Calculated properties

compound	case	method	remark	harmonic wavenumber [cm-1]
amorphous SiO2 surface model (OH coverage = 4.1 nm⁻²)	band of the symmetric Si-O stretch of OH bonded to Si (one mode per cell) at the reacting site after the step O-H* + SiMe3Cl → O-SiMe3* + HCl, cell area 1.5 nm²	GGA-PBEsol	such values missed their lab check in r2SCAN+rVV10; one small patch, and a learned potential made the glass; the product may have lower forms	877